First-principles data

| Formula | Case | Method | Remark | ΔE for N transfer (film → electrode) [eV] |
|---|---|---|---|---|
| short-circuited RuO2(101)/AlN(0001)/RuO2(101) capacitor with a wurtzite film and O-terminated electrodes | 8 cation planes thick, rutile RuO2 strained to fit the film, single domain, polarized from bottom to top, with one N moved from the film's outermost layer into the electrode at the top interface, one per 50 Å², neutral cell | RPBE on r2SCAN+rVV10 geometries | not checked against measurements; an electrode reconstructed | 5.86 |